Calculations on TiPtSi [P63mc] with PET-MAD-S 1.6 (machine-learned potential) (remark: without LO-TO splitting) yield an ω_max(Γ) of 356 cm⁻¹.

Calculations on monoclinic LaThN₂I [No. 11] (under 3 GPa) with MACE-MPA-0 (machine-learned potential) (remark: without LO-TO splitting) yield an ω_max(Γ) of 567 cm⁻¹.

With DFT-PBEsol, we obtain for trigonal HfTaGaC [No. 164] ((112̄0) plane strained biaxially by +1%, remaining dimensions unchanged) (remark: without LO-TO splitting) an ω_max(Γ) of 657 cm⁻¹.

With DFT-PBEsol, we obtain for monoclinic ordered Cd₂Sn₀.₅Ge₀.₅O₄ [No. 12] (+1% equibiaxial strain in (010)) (remark: without LO-TO splitting) an ω_max(Γ) of 606 cm⁻¹.